Crystal; Case; Method; Remark; Result
unsupported 6-cation-layer Hf0.5Zr0.5O2 (100) slab cleaved from the monoclinic P21/c phase; Hf planes alternating with Zr planes, no capping or adsorbates; HSE06 on r2SCAN+rVV10 geometries; "this method missed its lab check; the k-mesh can miss a band edge"; ionisation energy (from the bulk band edge, mean of both faces) 8.57 eV
a free-standing (011) film of 8 cation layers cut from non-polar orthorhombic (Pbcn) ZrO2; indexed on a 5.0 × 5.6 × 5.2 Å cell, bare; one-shot HSE06 on r2SCAN+rVV10 orbitals and geometries; "not checked against measurements; the Pbcn crystal isn't quite a minimum; the film left that phase as it relaxed, and what it became depends on the search; the k-mesh can miss a band edge"; "ionisation energy (mean of both faces) 7.50 eV; electron affinity (mean of both faces) 1.79 eV; theoretical band gap (counting any surface states) 5.72 eV"
unsupported 5-cation-layer HfO2 (-111) slab cleaved from the monoclinic P21/c phase; adsorbate density 6 H2O/44 Å² on each face; one-shot HSE06 on r2SCAN+rVV10 orbitals and geometries; "not checked against measurements; some molecules are loosely bound and turn easily; sensitive to the arrangement of H; the k-mesh can miss a band edge"; "ionisation energy (mean of both faces) 6.47 eV; electron affinity (mean of both faces) 0.79 eV; theoretical band gap (counting any surface states) 5.69 eV"